{"formula": "Al17O21N3", "sg": "P1", "case": "holes", "xc": "HSE06 + SOC", "remark": "The holes are so heavy that they may hop rather than move in bands, which the calculation assumes", "thermopower at 600 K for a doping level of 1e+18 cm⁻³ [uV/K]": 776, "thermopower at 600 K for a doping level of 1e+19 cm⁻³ [uV/K]": 578, "thermopower at 600 K for a doping level of 1e+20 cm⁻³ [uV/K]": 380, "thermopower at 600 K for a doping level of 1e+21 cm⁻³ [uV/K]": 180}
{"formula": "Mg2C3", "sg": "C2/m, monoclinic", "case": "at 300 K", "xc": "r2SCAN", "κ_lat (a axis) [W/mK]": 15, "lattice contribution to the b-axis thermal conductivity [W/mK]": 13, "lattice thermal conductivity along the c axis [W/mK]": 14}
{"formula": "AlTeS3", "sg": "P21/c, monoclinic", "case": "at 300 K", "xc": "r2SCAN+rVV10", "a-axis lattice thermal conductivity of a single 100 nm grain [W/mK]": 0.64, "lattice thermal conductivity along the b axis within a single 100 nm grain [W/mK]": 0.83, "intragrain lattice thermal conductivity along c for a grain size of 100 nm [W/mK]": 1.4}
{"formula": "Tb2CuS2O14Te2", "sg": "P-1, triclinic", "case": "at 600 K", "xc": "r2SCAN", "κ_lat (a axis) [W/mK]": 1.6, "lattice contribution to the b-axis thermal conductivity [W/mK]": 1.1, "lattice thermal conductivity along the c axis [W/mK]": 1.2}
{"formula": "Cd3HgTe4", "sg": "I-42m, tetragonal", "xc": "r2SCAN+rVV10", "percent change in lattice parameter a per 1% change in volume": 0.34, "Δc/c (%) per 1% ΔV/V": 0.33}
{"formula": "MgCa2AsP", "sg": "Cmc21, orthorhombic", "case": "conduction electrons", "xc": "r2SCAN + SOC", "maximum S²σ/τ at 300 K [×10¹⁰ W/(m K² s)]": 6.2, "maximum S²σ/τ at 600 K [×10¹⁰ W/(m K² s)]": 18, "maximum S²σ/τ at 900 K [×10¹⁰ W/(m K² s)]": 32}
{"formula": "Ti2PbO6", "sg": "C2/m, monoclinic", "case": "holes", "xc": "r2SCAN + SOC", "remark": "The undoped crystal's own electrons and holes change the coefficient by 10 μV/K or more up to 10¹⁸ per cm³ at 900 K, and the second set's often at heavier doping and lower temperature too. Those values hang on the gap, and on giving electrons and holes the same relaxation time. r2SCAN usually makes a gap too narrow. HSE06 gives these bands a gap of 2.24 eV", "thermopower at 600 K for a doping level of 1e+18 cm⁻³ [uV/K]": 796, "thermopower at 600 K for a doping level of 1e+19 cm⁻³ [uV/K]": 597, "thermopower at 600 K for a doping level of 1e+20 cm⁻³ [uV/K]": 399, "thermopower at 600 K for a doping level of 1e+21 cm⁻³ [uV/K]": 208}
{"formula": "Sr2GdBiO6", "sg": "P21/c", "case": "at 600 K", "xc": "r2SCAN", "a-axis lattice thermal conductivity of a single 100 nm grain [W/mK]": 1.5, "lattice thermal conductivity along the b axis within a single 100 nm grain [W/mK]": 1.5, "intragrain lattice thermal conductivity along c for a grain size of 100 nm [W/mK]": 1.5}